First-principles data

hybrid DFT (HSE06) predicts that CdIn2SiP4 (Pmn2_1) has a volume of 23.4 A^3/atom.